Computed values

formula & space group & method & remark & result \\
\hline
Mo(100) on top of MgF$_{2}$(110), fit 3 & - & r2SCAN+rVV10 & this method failed a lab check: work of separation & work of separation 0.913 J/m² \\
nickel disilicide & Fm$\bar{3}$m, cubic & r2SCAN & - & calculated band gap 0.00 eV \\
P4/mmm MnIr(112) on Fm-3m BaO(100) & - & r2SCAN+rVV10 with HSE06 band edges & this method failed a lab check: a barrier's change between two metals on one substrate & electron barrier 0.427 eV; hole barrier 2.80 eV \\
vertical SiH/ZrSe$_{2}$ heterostructure of monolayers & - & r2SCAN+rVV10 with HSE06 band edges & - & electron barrier from the lower sheet into the upper 2.29 eV \\
Sr(10$\bar{1}$0) on top of c-BN(110) & - & r2SCAN+rVV10 & this method failed a lab check: work of separation & work of separation 1.02 J/m² \\
interface of InAs$_{0.875}$Sb$_{0.125}$ with AlAs$_{0.5625}$Sb$_{0.4375}$, coherently strained to (001)-oriented InAs & - & HSE06 + spin-orbit coupling & - & electron barrier from the first layer into the second 0.995 eV; hole barrier from the first layer into the second 0.160 eV; calculated first layer's gap 0.136 eV; calculated second layer's gap 1.29 eV \\
NaCl(110) on top of BaPdS$_{2}$(110) & - & r2SCAN+rVV10 & - & work of separation 0.325 J/m²; shortest distance across 2.93 Å; interface dipole 0.229 eV \\
Pb(111) in contact with HfC(110) (rock salt type) & - & r2SCAN+rVV10 & - & spacing 2.22 Å \\
Ni$_{2}$YSi$_{2}$ & I4/mmm, tetragonal & the RPA on two polymorphs (on r2SCAN's orbitals) & - & energy above the other structure by the RPA -15 meV per atom \\
RuAl(100) on top of ZnSe(110) & - & r2SCAN+rVV10 & this method failed a lab check: work of separation & work of separation 2.64 J/m² \\
Hf$_{2}$S(10$\bar{1}$2) on top of SrTe(100) & - & r2SCAN+rVV10 & this method failed a lab check: work of separation & work of separation 1.14 J/m² \\
Ba$_{3}$W$_{2}$O$_{9}$(11$\bar{2}$3) covered by cubic ZnS(110) & - & r2SCAN+rVV10 with HSE06 band edges & - & valence offset (film less substrate) 2.19 eV; conduction offset (film less substrate) 0.670 eV \\
Nb$_{2}$AlC(0001)/hexagonal GaN(0001)A, fit 2 & - & r2SCAN+rVV10 with HSE06 band edges & this method failed a lab check: a barrier's change between two metals on one substrate & electron barrier 1.17 eV; hole barrier 2.03 eV \\
hexagonal NbN(10$\bar{1}$0) on top of KTaO$_{3}$(100) & - & r2SCAN+rVV10 & this method failed a lab check: work of separation & work of separation 0.784 J/m² \\
CaS(100) on top of AlAs(100) & - & r2SCAN+rVV10 & - & work of separation 0.946 J/m²; shortest distance across 2.38 Å; interface dipole -1.97 eV \\
trigonal SiO$_{2}$(10$\bar{1}$0) covered by 4H SiC(11$\bar{2}$0) & - & r2SCAN+rVV10 with HSE06 band edges & - & conduction offset (film less substrate) -1.92 eV \\
monoclinic MoO$_{2}$(10$\bar{1}$) on top of BeTe(110) & - & r2SCAN+rVV10 & this method failed a lab check: work of separation & work of separation 0.769 J/m² \\
SrGe$_{2}$As$_{2}$ & P4$_{2}$mc, tetragonal & r2SCAN & - & net magnetic moment 0.00 μB per atom \\
Be$_{2}$IrNb$_{2}$ & Immm, orthorhombic & PBEsol & - & density 10.12 g/cm³; energy above competing phases 31 meV/atom; states at Fermi level 0.71 per eV per atom \\
W(110) in contact with La$_{2}$SiO$_{5}$($\bar{1}$01) (X1 oxyorthosilicate type) & - & r2SCAN+rVV10 & - & spacing 1.82 Å \\
Al(111) on top of MgSiN$_{2}$(100) & - & r2SCAN+rVV10 & this method failed a lab check: work of separation & work of separation 1.81 J/m² \\
interface of BaHf$_{0.25}$Sn$_{0.75}$O$_{3}$ with SrZr$_{0.75}$Hf$_{0.25}$O$_{3}$, coherently strained to (001)-oriented BaHf$_{0.25}$Sn$_{0.75}$O$_{3}$ & - & a dielectric-dependent hybrid + spin-orbit coupling & - & hole barrier from the first layer into the second 0.0127 eV; calculated first layer's gap 4.52 eV; calculated second layer's gap 5.99 eV \\
P63mc CdBr2(0001) [4H polytype] on P42/mmc PtS(101) & - & r2SCAN+rVV10 with HSE06 band edges & - & valence offset (film less substrate) -2.02 eV; conduction offset (film less substrate) 0.305 eV \\
vertical MoTeS/MoSSe heterostructure of monolayers & - & r2SCAN+rVV10 & - & binding energy 17.8 meV/Å²; spacing 3.44 Å; interface dipole 0.106 eV \\